Calculated properties

Within HSE06, cubic BAs (F-43m) is found to have an isotropic on-site force constant of B of 17.8 eV/Å². B incorporated on the P sublattice (BP) in zincblende AlP (F-43m) (charge state -2) was studied in r2SCAN, where its isotropic on-site force constant of B equals 15.6 eV/Å². Within HSE06, a B interstitial defect (B_i) in 3C-SiC (charge state +3) is found to have an isotropic on-site force constant of B of 12.5 eV/Å². Within HSE06, a substitutional B impurity (BC) in diamond (C) (charge state -1) is found to have an isotropic on-site force constant of B of 43.6 eV/Å².